crystal	space group	system	method	remark	volume [Å³ per atom]
ZrTeS2	Pm	biaxially strained by +2% in the (001) plane	rev-vdW-DF2	-	24
TiMoCN	R3m	-	MS-PBEl	-	10
NbCoCu4	F-43m	+3% biaxial strain in the (001) plane	HSEsol	-	12
Fe2AgGa3	P4/mmm	-	HSE06	doubtful: it relaxed to a cell whose proportions differ from the given one's by over 8%	15
GeH3BCl5NSi	P21/m	-	rVV10	-	19
WNb	Cmm2	-	r2SCAN	-	17
Ca2MgHgAs4	I-4m2	-	PBEsol	-	22
Fr2NiH4	I4/mmm	at a pressure of 3 GPa	PBEsol	-	19
Gd2Ni8PbGe	Immm	-	r2SCAN	-	15
LaPdIn	P-6m2	-	PET-OMAD-S (machine-learned potential)	doubtful: it relaxed to a cell whose proportions differ from the given one's by over 8%	24
BaCa3Ge4O12	Pm	-	PBEsol	-	11
Nb8Fe	Fmmm	at 4 GPa	GFN1-xTB (tight binding)	-	17
Fe6GaSi	R-3m	-	PET-OMat-S (machine-learned potential)	-	11
Ti3Fe4	I4/mmm	-	PBEsol	doubtful	13
Sc4Co2NiZn	R-3m	+4.5% axial strain in the [1-100] direction	MACE-MPA-0 (machine-learned potential)	-	16
W2Ag	Fmmm	-	PET-OMAD-S (machine-learned potential)	-	16
PtPdSb4	P4/mmm	-	r2SCAN	-	24
HgZn4S2Te3	R3m	-0.5% biaxial strain in the (0001) plane	PBEsol	-	25
PbSn2ZnTe4	Pmm2	at a pressure of 1.5 GPa	PET-OMat-S (machine-learned potential)	-	31
AlB3N3P	Amm2	-	SCAN	-	9
TaSiC2	P3m1	-	PBEsol	-	12
Zn2SnGeAs4	C2	-	PET-OMat-S (machine-learned potential)	-	25
HfZr2Pt2NiAl3	Ima2	-	SevenNet-l3i5 (machine-learned potential)	-	17
Ga4NAsSb2	P3m1	-	PBEsol	-	23
Nb3Co2NiSi3	P3m1	-	SevenNet-l3i5 (machine-learned potential)	-	15
MoPt4Ni4	I4/mmm	-	PET-OMat-S (machine-learned potential)	-	14
cubic Mg2Ge	-	+2% axial strain in the [001] direction	SevenNet-0 (machine-learned potential)	-	22
SnTeSe	Pmn21	-	r2SCAN	-	32
In2B2As3Sb	Fmm2	at a pressure of 0.5 GPa	OFR2	-	21
MgIrAgIn	P-42m	-	MACE-MPA-0 (machine-learned potential)	-	17
BaAg2SiS3Se	Cmm2	-	HSE06	-	24
LaSeI	Pnma	-	HSE06	doubtful: the result may have an error that comes from the set-up or the analysis	44